DFT results

Pd2Bi (P63/mmc) (element: Bi) was studied in r²SCAN, initial state alone, where its mean initial-state estimate of the Bi 4f7/2 binding energy equals 157.19 eV and its range of the initial-state estimates of Bi 4f7/2 over the sites equals 0.00 eV.